Computed values

| formula | case | theory | remark | result |
|---|---|---|---|---|
| CH₃C* → CH₂C* + H* on Ir(100) | - | harmonic transition-state theory on r²SCAN+rVV10//rev-vdW-DF2 | the same calculation in rev-vdW-DF2 missed its lab check on barriers | log10 of the rate constant of the forward reaction in s⁻¹ at 200 °C 5.2; log10 of the rate constant of the forward reaction in s⁻¹ at 300 °C 6.5; log10 of the rate constant of the forward reaction in s⁻¹ at 400 °C 7.3; log10(k_rev/s⁻¹) at 300 °C, per site at unit coverages 6.2 |
| the reaction CH3CH2I* → C2H5* + I* on Ru(0001) precovered with 3.1 Me-amd per nm² | 1.59 nm² cell, Me-amd: N,N'-dimethylacetamidinate | harmonic transition-state theory on r²SCAN+rVV10//rev-vdW-DF2 | the same calculation in rev-vdW-DF2 missed its lab check on clean surfaces' barriers | log10 of the rate constant of the forward reaction in s⁻¹ at 200 °C 9.4; log10 of the rate constant of the forward reaction in s⁻¹ at 300 °C 10.0; log10 of the rate constant of the forward reaction in s⁻¹ at 400 °C 10.3; log10(k_rev/s⁻¹) at 300 °C, per site at unit coverages -0.6 |
| reaction Mo(Cp)* + O* → Mo* + cyclo[CH(O)CHCHCHCH]* on Mo(110) | - | harmonic transition-state theory on r²SCAN+rVV10//rev-vdW-DF2 | the same calculation in rev-vdW-DF2 missed its lab check on barriers; an adsorbate's ring lies on the surface, and has nearly left its metal; the saddle has no imaginary mode on a rigid slab; the saddle is only one stage's, and another may be higher; a lower path, on which other bonds change too, may exist; the barrier may be far too high, as the path may not begin at the reactant's lowest pose; DFT didn't follow the whole path | log10 of the forward rate constant in site⁻¹ s⁻¹ at 200 °C and unit coverages -13.7; log10 of the forward rate constant in site⁻¹ s⁻¹ at 300 °C and unit coverages -9.2; log10 of the forward rate constant in site⁻¹ s⁻¹ at 400 °C and unit coverages -6.1 |
| reaction Rh(CH2CHCHCH2)(Cp)* → Rh(Cp)* + CH2CHCHCH2* on Rh(100) | - | harmonic transition-state theory on rev-vdW-DF2 | this method missed its lab check on barriers; an adsorbate's ring lies on the surface, and has nearly left its metal; it probably has a faster way to split | log10 of the rate constant of the forward reaction in s⁻¹ at 200 °C 5.8; log10 of the rate constant of the forward reaction in s⁻¹ at 300 °C 7.0; log10 of the rate constant of the forward reaction in s⁻¹ at 400 °C 7.9 |